Calculated properties

oxygen on the (111) face of cerium subjected to +3% strain; PET-MAD (a learned potential); energy of adsorption of oxygen at 1/4 ML surface coverage: -7.00 eV; adsorption energy E_ads of the O added between 1/4 and 1/2 ML: -6.63 eV; ΔE_ads(O, 1/2 → 1 ML): -5.59 eV; ν⊥(O) at 1/4 ML: 188 cm^-1
oxygen on the (111) face of aluminum subjected to +6% strain; RPA (VASP, free layers: 2, k points: 12, layers: 4); energy of adsorption of oxygen at 1/4 ML surface coverage: -4.58 eV
Ge diffusion hop along the Si⁰–C–CH2 pathway, with C on the Si¹⁺ site and CH2 on the O site, in Si(110)/SiO2 interface model A at a strain of +1.4% (entry 46: Si–Si = 2.36 Å, ∠Si–O–Si = 146°); r²SCAN (VASP, on a learned potential's structure, mesh: 2, spin orbit: False); ΔE of the hop: -0.523 eV; migration barrier height ΔEm: 1.68 eV
oxygen on the (0001) face of scandium subjected to -2% strain; r²SCAN (VASP, free layers: 2, k points: 12, layers: 6); energy of adsorption of oxygen at 1/4 ML surface coverage: -6.64 eV; change in work function at a coverage of 1/4 monolayer: -0.10 eV; ν⊥(O) at 1/4 ML: 314 cm^-1
Si-site Ga at the junction of amorphous Ti0.50(Si,Ge)0.50 with Si0.5Ge0.5 (wide sample no. 1, plane 3, site no. 1, local environment: 2 Ge, 2 Si); HSE06 (VASP, unrelaxed); bulk-to-site segregation energy: -0.306 eV; n-SBH change: 0.326 eV
S diffusion step along O-Si⁴⁺-O (site 105, θ(Si-O-Si) = 144°, 167°) in a strained amorphous SiO2 network (ε = +1.0%) with a VO defect; PET-MAD (a learned potential); E_f (relative to the atom in c-Si): 1.82 eV; ΔE of the hop: -0.709 eV
Σ11(332) copper grain boundary with carbon occupying interstice 2 and sulfur replacing the host atom at the tight site; PET-MAD (a learned potential); average segregation energy per defect: 0.484 eV; grain boundary energy (GBE): 1.29 J/m2; excess volume: 0.982 Å
(20-23) grain boundary in Ru with C in hole 2 and S in hole 3 and S for its tight atom, in a 2-fold cell; PET-MAD (a learned potential); average segregation energy per defect: -0.179 eV; excess volume: 0.814 Å
As-on-Si defect in atomic layer 2 (site 1, next to 4 Si atoms) of the Si/amorphous Ti0.33Si0.67 junction, sample 1; r²SCAN (VASP, relaxed); bulk-to-site segregation energy: -0.658 eV; n-SBH change: -0.271 eV; ΔV on dopant incorporation: 1.92 Å³
P hopping along Si²⁺-O-Si⁴⁺ at a thick Si(001)/SiO2 interface, model D (across 20: Si-O-Si 148°) at +4.0% strain; PET-MAD (a learned potential); E_f (relative to the atom in c-Si): 2.99 eV; ΔE of the hop: 0.507 eV
O adlayer formed by exposing a monolayer of Pd on Au(111) to 300 langmuir of O2 at 300 K; PET-MAD (a learned potential); E_ads of the last O atoms: -1.42 eV; average E_ads of O: -1.95 eV
O2 on Co(0001) at +6% strain, bare; the mean of r²SCAN and BEEF-vdW; activation energy for O2 dissociation: 0.00 eV; energy of dissociative adsorption of O2: -5.55 eV; Φ before O2 adsorption: 4.65 eV